Within LAK on r²SCAN geometries, an H atom (neighbours In at 1.76 Å (which has 4 O), In at 2.23 Å (5 O); nearest O at 2.58 and 2.93 Å) at an O vacancy holding one H (charge +1; as H on metal; the missing O was bonded to 2 In and 1 Ga; nearest metals In at 1.8 Å, In at 2.2 Å, Ga at 2.8 Å, In at 3.2 Å and In at 3.6 Å) in amorphous In-Ga-Zn-O (In:Ga:Zn = 10:1:1) (remark: such values missed their lab check, which had only other elements; a learned potential made the glass) is found to have a quadrupole coupling C_Q of ²H of 0.059 MHz and a field-gradient asymmetry η of 0.18.

Within r²SCAN+rVV10 with HSE06 band edges, Pᵢ in AlGaSb₂ [P4̄m2, No. 115] (chemically ordered alloy) (remark: a lower state may be missing; a charge may not be stable) is found to have a zero phonon line (electron capture at charge 0) of 0.57 eV, a relaxation energy (electron capture at charge 0) of 0.15 eV, a mean phonon energy (electron capture at charge 0) of 25 meV, a lower bound on the Huang Rhys factor (electron capture at charge 0) of 6.2, a classical barrier to nonradiative capture (electron capture at charge 0) of 0.29 eV and an emission width at 300 K (electron capture at charge 0) of 0.22 eV.

Ru replacing Al at the Σ = 3 (112)[11̄0] symmetrical tilt grain boundary in Cu3Au-type Al₃Sc (solute coverage 0.61 atoms/nm²) was studied in DFT-PBEsol (remark: not checked against measurements), where its segregation energy from the same sort of site in bulk Al3Sc (negative if bound) (most stable site) equals -0.21 eV.

An O atom (neighbours Zn at 2.01 Å (which has 4 O), In at 2.07 Å (4 O), In at 2.23 Å (6 O), In at 2.30 Å (6 O); 3.77 Å from the defect) at an O vacancy holding one H (charge -1; as H on metal; the missing O was bonded to 2 In and 1 Ga; nearest metals Ga at 1.6 Å, In at 1.6 Å, In at 2.8 Å, Ga at 3.2 Å and Zn at 3.5 Å) in amorphous In-Ga-Zn-O (In:Ga:Zn = 2:1:2) was studied in HSE06 on r²SCAN geometries (remark: such values missed their lab check; a learned potential made the glass; it may ionize in a larger cell; metals trap two of the electrons, and in HSE06 such forms are almost never as stable as charge +1), where its quadrupole coupling C_Q of ¹⁷O equals 2.19 MHz and its field-gradient asymmetry η equals 0.53.

Ce-doped wurtzite ZnO with Ce on 2.08% of cation sites and charge-compensating vacancies on 2.08% of cation sites (0 GPa, Zn₄₆CeO₄₈ quasirandom supercell, single configuration) was studied in DFT-HSE06 (remark: not checked against measurements), where its electromechanical coupling kt² equals 7.0 %.

Within DFT-HSE06, the (Li_Ga + Zr_Ga) complex in monoclinic Ga₂O₃ (charge +1, spin 1, on the Ga site with 4 O at a mean 1.84 Å and the Ga site with 6 O at a mean 2.00 Å, about C1 symmetry, nucleus: O with 3 Ga at 1.86 to 2.00 Å, 4.95 Å from the atom with the most spin) is found to have a net p spin on the atom (in its PAW sphere) of 0.105 electrons.

Within DFT-PBEsol, the band of the Si-O stretch of OH bonded to Hf and Si (one mode per cell) at the reacting site after the step Ta-O-H* + HfCl4 → Ta-O-HfCl3* + HCl (earlier: TaCl5 binds at O-H and loses Cl as HCl, then H2O replaces the grafted group's Cl with OH, releasing HCl (four times)) on α-cristobalite SiO₂(101) surface with 4.9 single silanol groups per nm² (1.6 nm² surface cell) (remark: not checked against measurements; the product may have lower forms; rough, from few k-points) is found to have an infrared intensity (per cell, summed over both in-plane directions) of 0.6 km/mol.

Within DD-PBE0 on HSE06 geometries, the (Ge_Y + Si_Y) complex in bixbyite Y₂O₃ (charge +1, spin 1/2, on the Y site with 6 O at a mean 2.28 Å and the Y site with 6 O at a mean 2.28 Å, about C1 symmetry, nucleus: O with 1 Ge at 1.82 Å and 2 Y at 2.24 to 2.30 Å, 1.82 Å from the atom with the most spin) (remark: this charge is never the stable one) is found to have an isotropic ¹⁷O hyperfine coupling a of -46.4 MHz, an axial ¹⁷O hyperfine coupling b (A∥ = a + 2b) of -15.4 MHz, a quadrupole coupling eQVzz/h of ¹⁷O of -5.56 MHz and a net spin on the atom (in its Voronoi cell) of 0.092 electrons.

Within r²SCAN-D4/SMD//B3LYP-D4, the aqueous cleavage of the Ti-O bond of Ti(OH)F2-OTi(OH)3 (a cluster model of TiO2) by F⁻ (3 further explicit waters, etchant at 1 mol/L, a path on which the metal first binds the new group) (remark: this method missed its lab check; the metal has fewer neighbors than in many solids, so may react far more easily than its film; the metal may hold too few waters; ωB97M-V's barriers on metals are below measured ones; forms with a further bridge, which can be much lower, were left out) is found to have a Gibbs energy barrier at 25 °C (largest rise from the reactants or any minimum reached first) of 32.1 kJ/mol and a log10 of the Eyring rate per bond in s⁻¹ (25 °C, 1 mol/L of etchant) of 7.2.

A neutral Si atom on As's site in clean (110) face of AlAs (1.36 nm² supercell) was studied in HSE06-D3(BJ)//r²SCAN+rVV10 (remark: r2SCAN+rVV10 missed its lab check; includes a rearrangement of the surface), where its segregation energy from the sixth atomic layer to the second atomic layer (negative if favourable) equals -0.35 eV.

An In atom (bonded to 6 O; 3.29 Å from the defect) at an O vacancy with one H 2.4 Å away (charge -1; as H on metal; the missing O was bonded to 3 In and 1 Ga; the metals nearest to the vacant site are Ga at 1.4 Å, In at 1.9 Å, In at 2.1 Å, In at 2.5 Å and Ga at 3.4 Å) in a-InGaZnO₄ was studied in DFT-r2SCAN (remark: not checked against measurements; a learned potential made the glass; it may ionize in a larger cell; metals trap two of the electrons, and in HSE06 such forms are almost never as stable as charge +1; without the cell's charged background, about 0.2 eV higher per unit of positive charge; with the core hole its sign may differ), where its initial-state In 1s binding-energy shift (relative to its element's mean in the defect-free film) equals -0.12 eV and its initial-state In 1s binding-energy shift (relative to the same atom without the defect) equals -0.12 eV.

Hf₀.₅Zr₀.₅O₂ (polar orthorhombic, No. 29) doped with Ca and Ta on 6.25% and 12.5% of the cation sites respectively (0 GPa, Hf₁₃Zr₁₃Ta₄Ca₂O₆₄ quasirandom supercell, single configuration) was studied in HSE06 on r²SCAN+rVV10 geometries (remark: not checked against measurements), where its computed band gap (counting any defect levels) equals 5.06 eV.

the transfer of one N(CH₃)₂ ligand from adsorbed Al(N(CH₃)₂)2Cl to the Al/Ru-terminated RuAl(110) surface to leave adsorbed Al(N(CH₃)₂)Cl was studied in rev-vdW-DF2, where its Al-N distance in the transition state (breaking bond) equals 2.46 Å, its magnitude of the transition state's imaginary frequency (rigid slab) equals 102 cm-1, its net Bader charge on the adsorbate in the transition state equals -0.04 e and its zero-point correction to the forward barrier equals -0.05 eV.

A Zn atom (bonded to 3 O and 1 H; to 3 O without the defect; 1.71 Å from the defect) at interstitial H (charge -1; as H on metal; nearest metals Zn at 1.7 Å, Zn at 1.7 Å, Zn at 2.8 Å, Zn at 3.1 Å and Ga at 3.2 Å) in amorphous Ga-Zn oxide (Ga:Zn = 1:1) was studied in DFT-r2SCAN (remark: such values missed their lab check; a learned potential made the glass; usually not the lowest form at this charge), where its quadrupole coupling C_Q of ⁶⁷Zn equals 32.1 MHz and its field-gradient asymmetry η equals 0.25.

A surface Ta atom (bonded to H and 10 Ta, and to C of the adsorbate; level with the adsorbate-free surface's top heavy atom; one of 2 alike) beside intact adsorbed aniline on clean Ta(110) surface (θ = 0.81 nm⁻²) was studied in RPBE ΔSCF on r²SCAN+rVV10 geometries (remark: its lab check passed, but had no case like this), where its core-level Ta 4f7/2 binding energy (from the Fermi level, calibrated to one measured line) equals 21.98 eV and its core-level Ta 4f7/2 binding-energy shift (relative to the substrate's own line) equals 0.41 eV.

Within harmonic transition-state theory on RPBE//rev-vdW-DF2, the elementary step SiH₃N(CH₃)₂* → SiH₂N(CH₃)₂* + H* on the Co/Si-terminated CoSi(100) surface precovered by 0.6 iPr-dad nm⁻² (1.56 nm² cell, iPr-dad: 1,4-diisopropyl-1,4-diazabutadiene) (remark: it may split as it lands; may be too fast, as any rise to the separated fragments isn't counted) is found to have a log10 of the forward rate constant in s⁻¹ (200 °C) of 13.0, a log10 of the forward rate constant in s⁻¹ (300 °C) of 13.1 and a log10 of the forward rate constant in s⁻¹ (400 °C) of 13.1.

an adlayer of P(CH3)3 on Al/Cu-terminated θ-CuAl2(101) (1.41 nm² cell) was studied in rev-vdW-DF2, where its work function (2.8 per nm²) equals 2.32 eV and its mean Bader charge per adsorbate (2.8 per nm²) equals 0.00 e.

SiHCl₃* dissociation into SiHCl₂* and Cl* on Si-terminated Mo₃Si(110) with 7.4 preadsorbed Br atoms per nm² (supercell area of 1.35 nm²) was studied in rev-vdW-DF2 (remark: the barrier may be too high, as the path starts above the reactants' lowest state; the layer rearranges into a higher form than its reference, and a lower one may exist; a lower path may have been missed), where its Cl-Si distance in the transition state (breaking bond) equals 2.60 Å, its magnitude of the transition state's imaginary frequency (rigid slab) equals 40 cm-1, its net Bader charge on the adsorbate in the transition state equals -0.41 e and its zero-point correction to the forward barrier equals -0.03 eV.

monoclinic (P21/c) Hf₀.₅Zr₀.₅O₂ with Sc on 6.25% of cation sites and Cl on 3.12% of anion sites (0 GPa, Hf₁₅Zr₁₅Sc₂O₆₂Cl₂ quasirandom supercell, single configuration) was studied in DFT-HSE06 (remark: not checked against measurements), where its computed band gap (counting any defect levels) equals 5.37 eV.

CH-substituted 1T-ZrSe₂ single layer, CH on the Se sublattice, free-standing was studied in DFT-HSE06 (remark: a shallow level, mostly set by the cell's size; depends on the cell's size; one charge is never the lowest in HSE06 (negative U); such values missed their lab check), where its transition level above valence band (0/-1) equals 0.18 eV, its transition level below conduction band (0/-1) equals 1.03 eV and its transition level relative to the vacuum level (0/-1) equals -6.00 eV.

Within harmonic transition-state theory on optB88-vdW//rev-vdW-DF2, the reaction (CH3)2NNH2* → N(CH3)2* + NH2* on Rh(111) precovered with 1.9 acac per nm² (1.57 nm² cell, acac: acetylacetonate) (remark: the same calculation in rev-vdW-DF2 missed its lab check on clean surfaces' barriers; may be too fast, as any rise to the separated fragments isn't counted) is found to have a log10 of the forward rate constant in s⁻¹ (200 °C) of 10.6, a log10 of the forward rate constant in s⁻¹ (300 °C) of 11.4 and a log10 of the forward rate constant in s⁻¹ (400 °C) of 12.0.

The (Oᵢ + v_Ti) complex in Ti₅Si₃ [P6₃/mcm, No. 193] (Ti(6g) vacancy) was studied in PBEsol + defect scattering theory (remark: not checked against measurements; only the initial slope, as a whole at.% may add far less), where its residual resistivity in the dilute limit (averaged over directions) equals 75.0 μΩ cm per at.%.

Within DD-PBE0 on HSE06 geometries, Si on In's site next to a vacancy of In in zinc-blende InP [F-43m] (charge -1, spin 1/2, about C1 symmetry, nucleus: In with 4 P at 2.55 to 2.57 Å, 2.56 Å from the atom with the most spin) (remark: the isotropic part lacks core polarization) is found to have an isotropic ¹¹⁵In hyperfine coupling a of -82.5 MHz and an axial ¹¹⁵In hyperfine coupling b (A∥ = a + 2b) of -1.75 MHz.

bulk SiGe (F-43m) in which Mn substitutes for 6.25% of the Si (N_Mn = 1.5×10²¹ cm⁻³) (ordered alloy, neutral dopants in a periodic supercell, undoped r2SCAN lattice parameters, without SOC) was studied in DFT-r2SCAN (remark: not checked against measurements; its carriers are neither clearly free nor bound; the valence band edge is ill-defined), where its computed mean energy of the majority-spin impurity band in the gap (above the valence band edge) equals 0.26 eV, its computed bottom of the majority-spin impurity band in the gap (above the valence band edge) equals -0.05 eV, its computed top of the majority-spin impurity band in the gap (above the valence band edge) equals 0.78 eV, its filling of the majority-spin impurity band in the gap equals 8 %, its share on Mn of the majority-spin impurity band in the gap equals 22 % and its share on Mn's neighbors of the majority-spin impurity band in the gap equals 33 %.

Within r²SCAN ΔSCF on r²SCAN+rVV10 geometries, an O atom (in HO4Ru; bonded to Ru, and to Si of the surface; O-Ru 2.05 Å, O-surface Si 1.61 Å; one of 2 alike) of reacted RuO4 (split into HO3Ru (with H from the slab, on Si) and O (on Si)) on Si(110), with one H on each top Si atom (coverage 0.80 per nm²) (remark: its lab check passed, but had no case like this; other products may be lower) is found to have a core-level O 1s binding energy (from the vacuum level of the adsorbate-free surface, calibrated to one measured line) of 534.00 eV.

the loss of one I atom from adsorbed MoO₂I₂ to the Mo(321) surface, leaving MoO₂I* and I*, at a boron precoverage of 16.2 atoms per nm² (supercell area of 1.11 nm²) was studied in harmonic transition-state theory on optB88-vdW//rev-vdW-DF2 (remark: the same calculation in rev-vdW-DF2 missed its lab check on clean surfaces' barriers; the search may have missed a lower arrangement of the layer; no saddle was found on the path; may be too fast, as any rise to the separated fragments isn't counted), where its log10 of the reaction probability per collision from the gas (300 °C) equals 0.0.

Cd_Zr in monoclinic ZrO₂ [P2₁/c, No. 14] (total spin moment of 1 μB in the +1 charge state and 0 μB in the 0 charge state) was studied in DFT-r2SCAN (remark: the same atoms are lower as another defect; such barriers missed their lab check, and real ones can be far lower), where its classical capture barrier from the configuration-coordinate curves (electron capture at charge +1) equals 1.91 eV.

the surface reaction WO(C₆H₆)_ads → WO_ads + C₆H₆_ads over W(110) was studied in r²SCAN+rVV10//rev-vdW-DF2 (remark: the same calculation in rev-vdW-DF2 missed its lab check; an adsorbate's ring lies on the surface, and has nearly left its metal), where its activation barrier from the adsorbed reactant equals 1.07 eV.

Within r²SCAN on HSE06 geometries, the (Ta_Hf + Nᵢ) complex in m-HfO₂ (charge +1, spin 1/2, about C1 symmetry, nucleus: O with 3 Hf at 2.05 to 2.08 Å, 3.16 Å from the atom with the most spin) (remark: this charge is never the stable one; in a test radical the isotropic part was over 25% off the all-electron value) is found to have an isotropic ¹⁷O hyperfine coupling a of -12.8 MHz and an axial ¹⁷O hyperfine coupling b (A∥ = a + 2b) of -7.33 MHz.

Within DFT-r2SCAN, a Ga atom (bonded to 4 O; 3.66 Å from the defect) at an O vacancy (charge 0; the missing O was bonded to 1 In, 1 Ga and 1 Zn; nearest metals In at 1.3 Å, Ga at 1.7 Å, Zn at 3.2 Å, In at 3.4 Å and Zn at 3.5 Å) in amorphous In-Ga-Zn oxide (In:Ga:Zn = 1:2:1) (remark: not checked against measurements; a learned potential made the glass; includes a lasting rearrangement of the glass; with the core hole its sign may differ) is found to have an initial-state Ga 1s binding-energy shift (relative to its element's mean in the defect-free film) of 0.24 eV and an initial-state Ga 1s binding-energy shift (relative to the same atom without the defect) of -0.38 eV.

polar orthorhombic (Pca21) Hf0.5Zr0.5O2 with Mg on 3.12% of the cation sites, compensating vacancies on 1.56% of the O sites and uncompensated vacancies on 1.56% of the O sites (stress-free, one quasi-random Zr16Hf15MgO62 cell) was studied in DFT-HSE06 (remark: not checked against measurements), where its mean static permittivity (at fixed strain) equals 23.7, its mean optical permittivity equals 4.65, its static permittivity along the long axis a (at fixed strain) equals 20.2, its static permittivity along b (at fixed strain) equals 25.1 and its static permittivity along the polar axis c (at fixed strain) equals 25.7.

Within DFT-r2SCAN, an α-In2Se3-type monolayer of Al2SeTe2 (Se-Al-Te-Al-Te from the bottom) (the polar form is the one with its fourfold metal below, uniform polarization reversal at fixed lattice) (remark: not checked against measurements) is found to have a switching barrier (from the polar form) of 173.40 meV per 5-atom cell and a switching barrier (back from the reversed form) of 95.40 meV per 5-atom cell.